First-principles data

MgCuZn2O4 (Cm) by MACE-MPA-0 (machine-learned potential) → bulk modulus B0 121 GPa
InAlN2 (R-3m), -0.5% biaxial strain in the (0001) plane by CHGNet 0.3.0+D3(BJ) (machine-learned potential) → E_strained − E_unstrained 0.601 meV per atom, average in-plane normal stress (+ tensile, − compressive) -1.770 GPa
SnSi3 (R3m) by GFN1-xTB (tight binding) (remark: without LO-TO splitting) → highest Γ-point phonon frequency 458 cm-1
Fe5Co3Ni2 (P4/mmm) by DFT (LDA) → unit cell dimension a 2.844 angstrom, c-axis lattice parameter 13.07 angstrom, crystallographic density Dx 9.007 g/cc, average nearest-neighbor distance 2.395 angstrom
ScInN2 (R-3m), +1% biaxial strain in the (10-10) plane by MACE-MPA-0 (machine-learned potential) → volume 12.3 A^3/atom
NaMgAs (P4/nmm), +1.2% biaxial strain in the (001) plane by PBE0@PBE → calculated lowest direct bandgap 2.240 eV
BiInSb4Te9, sheet, +0.8% biaxial strain in its plane by PET-MAD-S 1.6 (machine-learned potential) → E_strained − E_unstrained 0.882 meV per atom, mean in-plane stress (σxx + σyy)/2 (negative in compression) 0.548 N/m
EuAg5 (P6/mmm), +0.5% biaxial strain parallel to (0001) by DFT-PBE → largest atomic spin magnetic moment 6.611 μ_B, E_strained − E_unstrained 0.279 meV per atom, average in-plane normal stress (+ tensile, − compressive) 0.476 GPa